Computed values

β-Si3N4(0001) with 6.0 Si-H and 6.0 NH per nm², one impact of a neutral 25 eV Ar atom, incident along the normal, on a line that passes 0.10 Å from H 0.6 Å above the top and 0.53 Å from N 0.2 Å below the top, slab at 0 K, at the moment of the greatest force on the projectile by RPBE on r²SCAN geometries (remark: not checked against measurements; one trajectory, not a mean) → potential energy (relative to the slab at rest and the projectile far away) 10.87 eV
SiO2 on strain-free, (001)-oriented Si0.5Ge0.5, O atom (bonded to 2 Si at 1.61 to 1.65 Å with an angle of 134°; 3.4 Å from the defect's centre; 1.3 Å into the amorphous SiO2 from the interface) at a Ge dangling bond (backed by two Si and one Ge) (charge -1; 0.7 Å into the Si0.5Ge0.5 from the interface) in a stack by PBEsol ΔSCF on HSE06 geometries (remark: atoms' shifts narrowly missed their lab check; one small model of the interface; the alloy is an ordered stand-in) → core-level O 1s binding-energy shift (relative to the mean line inside the amorphous SiO2 without the defect) -1.32 eV, initial-state part of the O 1s shift (relative to the mean line inside the amorphous SiO2 without the defect) -0.54 eV, final-state (screening) part of the O 1s shift (relative to the mean line inside the amorphous SiO2 without the defect) -0.78 eV
cubic elemental silicon (Si) (Fd-3m), Ni_Si at the 60° perfect dislocation, Burgers vector 1/2⟨110⟩, line along ⟨110⟩, glide plane (111), core structure: glide set, with a 5/7 ring and its core atoms paired along the line, one defect per 15.4 Å of line by HSE06 on r²SCAN geometries (remark: the same calculation in r2SCAN missed its lab check) → binding energy to the dislocation (positive if they attract, Fermi level at mid-gap, charge 0 at the core and -1 in the bulk) 2.22 eV, binding energy to the dislocation (positive if they attract, charge 0) 2.22 eV
an In vacancy near the interface of Al2O3 on In0.5Ga0.5As(110), 2.6 Å into the In0.5Ga0.5As from interface 2, the lower (110) face of In0.5Ga0.5As against Al2O3, at a site bonded to 4 As, Fermi level at the VBM of In0.5Ga0.5As, against tetragonal In by HSE06 (remark: one site in one model; includes a wider rearrangement of the stack; the carrier is trapped on other atoms nearby; the defect moves or rebonds away from this site; not converged with the cell's size; an unsure charge correction; a hybrid's energy for a metal is a doubtful reference; not checked against measurements) → formation energy (charge -2) 2.20 eV
gas-phase dissociative electron attachment e⁻ + Sb(OH)(OiPr)2 → Sb(OiPr)2 + OH⁻ by B2GP-PLYP-D3(BJ)//ωB97X-D3(BJ) (remark: not checked against measurements) → thermochemical threshold energy at 0 K 2.08 eV
intermediate of the gas-phase ligand exchange Ru(Me-amd)2(CO)2 + AlCl3 → Ru(Me-amd)Cl(CO)2 + Al(Me-amd)Cl2, singlet, with both the old and the new bonds; Me-amd: N,N'-dimethylacetamidinate by ωB97M-V//ωB97X-D3(BJ) (remark: not checked against measurements) → enthalpy at 298 K relative to the separated reactants -194.9 kJ/mol
beta-Ga2O3 (C2/m), Ca on Ga's site next to Fe on Ga's site, charge -1, spin 5/2, on the Ga site with 6 O at a mean 2.00 Å and the Ga site with 6 O at a mean 2.00 Å, about C1 symmetry, nucleus: Fe with 6 O at 1.88 to 2.13 Å, part of the defect and with the most spin by HSE06 (remark: transition-metal guests' couplings missed their lab check; the orbital term is left out, and may be large) → isotropic ⁵⁷Fe hyperfine coupling a -20.8 MHz, axial ⁵⁷Fe hyperfine coupling b (A∥ = a + 2b) 0.08 MHz
B–N bond cleavage in B(NH2)2–NHB(NH2)2 (cluster model of BN) by aqueous H3PO4, 3 additional explicit water molecules, 1 M etchant, associative mechanism by r²SCAN-D4/SMD//B3LYP-D4 (remark: this method missed its lab check; the change with temperature is unreliable; probably overstates the barrier, as another protonated group would leave first) → log10 of the Eyring rate per bond in s⁻¹ (80 °C, 1 mol/L of etchant) 5.7, log10 of the Eyring rate per bond in s⁻¹ (160 °C, 1 mol/L of etchant) 7.2
InGaZnO4 with an amorphous structure, In atom (bonded to 6 O; 3.23 Å from the defect) at an O vacancy with one H 4.1 Å away (charge -1; as H on metal; the missing O was bonded to 2 Ga and 1 Zn; the metals nearest to the vacant site are In at 2.0 Å, In at 2.1 Å, In at 2.4 Å, Ga at 2.8 Å and Ga at 3.5 Å) by LAK on r²SCAN geometries (remark: such values missed their lab check, which had only other elements; a learned potential made the glass; it may ionize in a larger cell; metals trap two of the electrons, and in HSE06 such forms are almost never as stable as charge +1) → quadrupole coupling C_Q of ¹¹⁵In 168 MHz
cubic ruthenium monosilicide (RuSi) (Pm-3m), Ga_Si center, chemical potentials bounded by the elemental phases or spontaneous vacancy formation, competing compounds not considered by optB86b-vdW on r²SCAN geometries (remark: not checked against measurements; may not be converged with the cell's size) → solution energy (Ru-rich, Ga from bulk Ga) -0.39 eV, solution energy (Si-rich, Ga from bulk Ga) 0.21 eV
an O vacancy with added 2 F near the interface of Al2O3 on Ga-terminated GaAs(001), 0.1 Å into the amorphous Al2O3 from interface 1, the upper cation-terminated (001) face of GaAs against Al2O3 by HSE06 (remark: one site in one model; includes a wider rearrangement of the stack; a lower structure may be missing; not checked against measurements) → passivation reaction energy (negative if exothermic) exchanging atoms with F2 molecules (Fermi level at mid-gap of GaAs) -6.80 eV, passivation reaction energy (negative if exothermic) from 2 HF, releasing H2 (Fermi level at mid-gap of GaAs) -0.99 eV
cubic scandium sesquioxide (Ia-3), Ce_Sc center, site 8a, first coordination shell 6 × O, average site–O distance 2.12 Å by HSE06 (remark: not checked against measurements) → emission width at 300 K (hole capture at charge 0) 0.76 eV
amorphous-phase HfAl2O5, reaction Al-O + HCl → Al-Cl + H-O of one molecule with one Al-O bond, at one 1.8 Å bond picked for a low transition state and for a low product, with the attacked Al bonded to 4 O, and the leaving O to 3 Al at angles of 120° and 131° to the bond, in the product by r²SCAN+rVV10 (remark: a learned potential made the glass; other bonds change too; the molecule falls apart with no barrier) → Bader charge of the attacked Al 2.49 e, Bader charge of the leaving O -1.51 e, Bader charge of the molecule's Cl -0.83 e, Bader charge of the transferred H 0.64 e
In-Ga-O in the amorphous phase (In:Ga at. ratio 1:1), O atom (bonded to 2 In and 1 Ga; 3.71 Å from the defect) at interstitial H (charge -1; as a hydroxyl; nearest metals Ga at 2.6 Å, In at 2.6 Å, In at 2.6 Å, Ga at 3.1 Å and In at 3.2 Å) by HSE06 on r²SCAN geometries (remark: such values missed their lab check; a learned potential made the glass; it may ionize in a larger cell; metals trap two of the electrons, and in HSE06 such forms are almost never as stable as charge +1; includes a lasting rearrangement of the glass) → quadrupole coupling C_Q of ¹⁷O 6.12 MHz
rhombohedral LaAlO3 (R-3c), Bi on Al's site, charge +2 by r2SCAN → Bader charge of O (mean over 6 atoms 2.0 Å from the defect's centre) -1.37 e, Bader charge of La (mean over 8 atoms 3.4 Å from the defect's centre) 2.15 e, Bader charge of Al (mean over 2 atoms 3.9 Å from the defect's centre) 2.52 e
(101)-oriented alpha-cristobalite SiO2 with a silanol number of 4.9 OH/nm2 (all single silanols), reaction Zr-O-H* + LaCp3 → Zr-O-La(C5H5)2* + CpH (next cycle's ligand exchange; following O-H* + ZrCl4 → O-ZrCl3* + HCl and then O-ZrCl3* + H2O → O-ZrCl2(OH)* + HCl and then O-ZrCl2(OH)* + H2O → O-ZrCl(OH)2* + HCl and then O-ZrCl(OH)2* + H2O → O-Zr(OH)3* + HCl; the grafted Zr is bonded to one O and one OH of the surface), periodic cell with a 1.63 nm² cross section by r²SCAN+rVV10 (remark: not checked against measurements) → adsorption energy before reaction (negative if bound) -1.53 eV, reaction energy (from the separated reactants to the separated products) -0.55 eV, reaction energy (from the separated reactants to the separated products, at the best site found) -0.80 eV, reaction energy (from the separated reactants to the adsorbed products, before desorption) -1.43 eV, desorption energy of the gaseous product 0.88 eV
(111) surface of β-PbF2, top Pb atom (originally bonded to 7 F) carrying 1 PMe3, lateral cell area of 1.35 nm² by r²SCAN+rVV10 → Bader charge of the Pb atom 1.48 e, total Bader charge of the ligands 0.19 e, outward displacement of the Pb atom 0.04 Å, length of the Pb atom's shortest bond to the surface 2.49 Å, number of the Pb atom's remaining bonds to the surface 3
wurtzite GaN (P63mc), Cd on Ga's site next to a vacancy of Ga, net spin 2 μB at charge +2 and 1 μB at charge +1 by DD-r²SCAN (remark: the same atoms are lower as another defect; such values missed their lab check) → relaxation energy (charge +2, from the geometry of charge +1) 0.70 eV, Huang Rhys factor (charge +2, from the geometry of charge +1) 18, effective phonon energy (charge +2, along the +2/+1 configuration coordinate) 34 meV, relaxation energy (charge +1, from the geometry of charge +2) 0.68 eV, Huang Rhys factor (charge +1, from the geometry of charge +2) 18, effective phonon energy (charge +1, along the +2/+1 configuration coordinate) 34 meV
amorphous mixed oxide of indium, gallium and zinc in the atomic proportions 3:2:1, Zn atom (bonded to 5 O; 2.51 Å from the defect) at an O vacancy holding one H (charge +1; as H on metal; the missing O was bonded to 1 In, 2 Ga and 1 Zn; nearest metals Ga at 1.9 Å, In at 2.4 Å, Zn at 2.5 Å, Ga at 2.6 Å and Ga at 3.5 Å) by HSE06 on r²SCAN geometries (remark: such values missed their lab check; a learned potential made the glass) → quadrupole coupling C_Q of ⁶⁷Zn 26.1 MHz
Al(CH3CH(CH2)CH3)3 adsorbed on Al-terminated θ-CuAl2(001) precovered with 1.6 Me-amd per nm², 1.83 nm² cell, Me-amd: N,N'-dimethylacetamidinate by rev-vdW-DF2 → shortest bond from adsorbate Al to surface Al 2.63 Å, shortest bond from adsorbate C to surface Al 2.16 Å, longest Al-C bond length within the adsorbate 2.40 Å, longest C-C bond length within the adsorbate 1.55 Å
gaseous SiF2(NiPr2), name: (diisopropylamido)difluorosilicon by binary-encounter-Bethe (BEB) theory on G0W0 levels//ωB97X-D3(BJ) (remark: this method missed its lab check) → peak total electron-impact ionization cross section 24.0 Å²
fluorine at the coincidence-lattice interface between Cu(111) and the C-terminated (-1-1-1) face of cubic 3C-SiC, 1 solute per 0.72 nm², 13:9 surface unit cell match, twist angle 13.9°, SiC strain -1.4% and -1.4% by r2SCAN (remark: this method missed its lab check; an idealized interface, with no sites tried inside the SiC) → Rice-Wang change in the work of separation per solute atom (negative if embrittling) (solute on the Cu fracture surface) -1.84 eV, change in the work of separation per area (solute on the Cu fracture surface) -0.41 J/m²
aqueous-phase F⁻ plus NH4⁺ step cleaving the Ge-Ge bond of GeH2(OH)-GeH3 (cluster representation of germanium), 1 M pre-complexed etchant, +3 explicit H2O, associative route by ωB97M-V/SMD//B3LYP-D4 (remark: this method missed its lab check; the change with temperature is unreliable; ωB97M-V's barriers for Ge and SiGe are far above those from measured etch rates) → Gibbs energy barrier at 80 °C (largest rise from the reactants or any minimum reached first) 135.7 kJ/mol, log10 of the Eyring rate per bond in s⁻¹ (80 °C, 1 mol/L of preassociated etchant) -7.2
gas-phase dissociative electron attachment e⁻ + SbH2(NEt2) → SbH(NEt2)⁻ + H by CCSD(T)//ωB97X-D3(BJ) (remark: not checked against measurements) → thermochemical threshold energy at 0 K 1.46 eV